We ran r²SCAN+rVV10 on the reaction Ru(tmm)(CO)3 → Ru(tmm)(CO)2* + CO (Ru(tmm)(CO)3 = tricarbonyl(trimethylenemethane)ruthenium) at a full inhibitor layer of 2,2,6,6-tetramethyl-3,5-heptanedione (enol) (bound by Hthd + NH2* → C11H19O2* + NH3; 1.7 per nm²) on a-Si3N4 with an areal density of 4.3 per nm² for NH2 and 4.3 per nm² for NH (slab cell with a surface area of 1.16 nm²) (remark: not checked against measurements; from a constrained structure, not a true saddle; its edge-sharing tetrahedra may be unusually reactive; one patch of a glass that a learned potential made; the slab has a lower form) and found that its apparent barrier (transition state vs. separated reactants) is 4.60 eV, its energy barrier with respect to the adsorbed state is 5.12 eV and its E_TS(inhibited) − E_TS(uninhibited), each at its best site is 3.68 eV.
When the reaction SiClI* → SiI* + Cl* on Si-terminated PtSi(011) (axes b < a < c) is calculated with harmonic transition-state theory on rev-vdW-DF2 (remark: this method missed its lab check on barriers), the log10 k_f(200 °C) in s⁻¹ is 8.8, the log10 k_f(300 °C) in s⁻¹ is 9.4, the log10 k_f(400 °C) in s⁻¹ is 9.9 and the log10 of the backward rate constant in site⁻¹ s⁻¹ at 300 °C and unit coverages is 5.0.
We ran PBEsol on HSE06 geometries on a Si vacancy (charge -1; spin moment 1 μB; 4.8 Å into the Si0.75Ge0.25 from the interface; nearest its centre are Si at 1.8 Å, Ge at 2.0 Å and Si at 2.0 Å) in a stack of SiO2 on (001)-oriented Si0.75Ge0.25 strained to match the silicon lattice (remark: atoms' shifts narrowly missed their lab check; one small model of the interface; the alloy is an ordered stand-in) and found that its defect-induced Ge 2p XPS binding energy shift in the initial-state approximation for the one atom of the higher-valued of 2 types located 3.9 Å from the center of the defect is -0.27 eV, its initial-state shift in the 2p binding energy of one silicon atom caused by the defect centered 3.9 Å away is -0.36 eV, its initial-state shift in the 2p binding energy of one silicon atom caused by the defect centered 4.0 Å away is -0.40 eV and its initial-state shift in the 2p binding energy of one silicon atom caused by the defect centered 4.1 Å away is -0.30 eV.
We ran r²SCAN ΔSCF on r²SCAN+rVV10 geometries on a surface Hf atom (bonded to 6 O, and to F of the adsorbate; 1.5 Å below the adsorbate-free surface's top heavy atom; one of 2 alike) beside reacted XeF2 (split into Xe (on Hf) and 2 × F (on Hf)) on monoclinic HfO2(-111) hydroxylated to 2.3 bridged and 2.3 terminal OH groups/nm² (coverage 0.76 × 10¹⁴ cm⁻²) (remark: its lab check passed, but had no case like this; other products may be lower; less sure for a transition metal in a compound) and found that its E_B(Hf 4f7/2) − E_B(substrate Hf 4f7/2) is 0.03 eV, its initial-state Hf 4f7/2 chemical shift referenced to the substrate signal is -0.25 eV and its screening component of the substrate-referenced hafnium 4f7/2 binding-energy shift is 0.28 eV.
When (Y, Mo) co-doped rutile TiO2 with 2 Y and 1 Mo on Ti sites in 8 formula units (lowest-energy config. found, stress = 0, s.g. Imm2) is calculated with DD-PBE0 on r²SCAN+rVV10 geometries (remark: not checked against measurements), the calculated band gap E_g is 4.02 eV.
When the reaction Si-O + H2O → Si-OH + H-O of one molecule with one Si-O bond in Zn2SiO4 in the amorphous state (single site chosen for a low-energy product: bond length 1.59 Å, Si under attack bound to 4 O, departing O bound to 1 Si and 1 Zn with a bond angle of 145°) is calculated with PBE0-D3(BJ) on r²SCAN+rVV10 geometries (remark: the same calculation in r2SCAN+rVV10 missed its lab check on reaction energies; a learned potential made the glass; other bonds change too; the search is unsure in glasses with a metal; the molecule splits at another bond first), the reaction energy ΔE referenced to the isolated molecule and the bare glass, negative if favorable is -1.97 eV.
We ran ωB97M-V//ωB97X-D3(BJ) on the gas-phase dissociative ionization e⁻ + SnH3Me → SnH2Me⁺ + H + 2 e⁻ (remark: not checked against measurements) and found that its thermodynamic threshold energy at 0 K is 10.30 eV.
We ran HSE06 on r²SCAN geometries on a Zn atom (with a share of the trapped electrons; neighbours O at 1.96, 2.00 and 2.04 Å; nearest metal Ga at 2.46 Å; 1.52 Å from the defect) at an O vacancy (charge 0; the missing O was bonded to 1 In, 1 Ga and 2 Zn; nearest metals Ga at 1.5 Å, Zn at 1.5 Å, Zn at 2.3 Å, In at 2.7 Å and Ga at 3.4 Å) in amorphous In-Ga-Zn oxide (In:Ga:Zn = 1:3:2) (remark: such values missed their lab check; a learned potential made the glass; the sign means little, as η is near 1) and found that its ⁶⁷Zn quadrupolar coupling constant C_Q is -13.4 MHz and its EFG asymmetry parameter η is 0.93.